Calculated properties

DFT-r2SCAN predicts that triclinic RbSb$_{2}$(PO$_{4}$)(SO$_{4}$)$_{2}$ (P$\bar{1}$, #2) has an electron density of states mass of 2.8 m_e, an effective density of conduction states at 300 K of 1.2e+20 per cm³, a distance to the next conduction band of 0.03 eV, a hole mass of 3.9 m_e, a hole density of states mass of 6.5 m_e and an effective density of valence states at 300 K of 4.2e+20 per cm³.
DFT-r2SCAN gives BaTi6O13 (P-1) a mean Bader basin volume (Ba) of 23.2 Å³, a mean Bader basin volume (Ti) of 6.9 Å³ and a mean Bader basin volume (O) of 12.7 Å³.
DFT-r2SCAN predicts that NbAu3Zn2 (P4/mmm) has a states at Fermi level with spin-orbit coupling of 0.38 per eV per atom.
DFT-r2SCAN gives tetragonal La$_{2}$NiGa$_{4}$Sn$_{2}$ (I4/mmm, #139) a colour CIELAB (L*) of 82, a colour CIELAB (a*) of 3, a colour CIELAB (b*) of 3 and a colour CIELAB (C*) of 4.
r2SCAN+rVV10 predicts that orthorhombic CsKHgS$_{2}$ (Cmme, #67) has a hole mass (along b) of 2.0 m_e, a hole mass (along c) of 5.3 m_e and a hole mass (along a) of 5.9 m_e.
DFT-r2SCAN predicts that La2Rh4InGe3 (P-4m2) has a colour CIELAB (L*) of 76, a colour CIELAB (a*) of 1, a colour CIELAB (b*) of 3 and a colour CIELAB (C*) of 3.
r2SCAN+rVV10 gives triclinic ordered Sb$_{2}$Se$_{2.625}$S$_{0.375}$ (P$\bar{1}$, #2) a shear modulus of 13.9 GPa, a Young's modulus of 35.3 GPa, a Poisson ratio of 0.27, a density of 5.58 g/cm³, a hydrostatic bulk modulus of 23.0 GPa and a universal anisotropy index of 1.9.
r2SCAN+rVV10 gives rhombohedral NbRuTe (R$\bar{3}$m, #166) a permittivity at 633 nm (ε1) of 18 and a permittivity at 633 nm (ε2) of 13.
r2SCAN+rVV10 predicts that Rb2PaU2Se6 (C2/m) has an electrons per atom (filled shells, Rb 4p) of 6.0, a band centre from the valence band top (filled shells, Rb 4p) of -12.09 eV, an electrons per atom (filled shells, Pa 6d) of 2.4, an electrons per atom (filled shells, Pa 5f) of 1.8, a band centre from the valence band top (filled shells, Pa 5f) of -0.96 eV and an electrons per atom (filled shells, U 6d) of 2.0.
DFT-r2SCAN gives orthorhombic CuCoZrS$_{4}$ (Imma, #74) a bulk modulus of 98 GPa.
DFT-r2SCAN predicts that tetragonal Sc$_{2}$Rh$_{4}$ZnIn (P4/mmm, #123) has an absorption of a small sphere in water (400 to 700 nm) of 17 μm²/μm³ and an absorption of a small sphere in water (700 to 1350 nm) of 4.9 μm²/μm³.
DFT-r2SCAN predicts that beta-NaFeO2-type magnesium tin nitride has a gap slope with pressure of 29.9 meV/GPa, a theoretical gap slope with log volume of -3.97 eV, a theoretical least direct gap slope with log volume of -3.97 eV and a hydrostatic bulk modulus of 133 GPa.